- hydrogenated amorphous silicon carbonitride (SiCN:H) with 21% H (modelled as Si46N32C26H28), reaction Si-C + H2O → Si-OH + H-C of one molecule with one Si-C bond, at one 1.92 Å bond picked as typical, with the attacked Si bonded to 1 H, 1 N and 2 C, and the leaving C to 4 Si at angles of 97°, 111° and 119° to the bond, in the product: r2SCAN+rVV10 (remark: the glass is a bond-switching model) atoms-in-molecules (AIM) charge on the Si undergoing attack 2.97 e, Bader charge of the leaving carbon -2.20 e, Bader charge of the oxygen from the molecule -1.52 e, Bader charge of the transferred hydrogen 0.12 e
- amorphous InGaZnO_x (In/Ga/Zn molar ratio 1/3/6), O atom (neighbours Ga at 1.76 Å (which has 3 O), In at 2.08 Å (5 O), Zn at 2.11 Å (4 O); 3.23 Å from the defect) at an O vacancy (charge +2; the missing O was bonded to 2 Ga and 2 Zn; nearest metals Zn at 2.4 Å, Ga at 2.4 Å, Zn at 2.5 Å, Ga at 3.0 Å and Zn at 3.1 Å): r2SCAN with a full core hole (remark: such values missed their lab check; a learned potential made the glass) O K-edge onset energy relative to that of the same atom in the defect-free cell -0.41 eV, centre-of-gravity shift of the O K-edge absorption spectrum with respect to the same atom in the defect-free cell -0.05 eV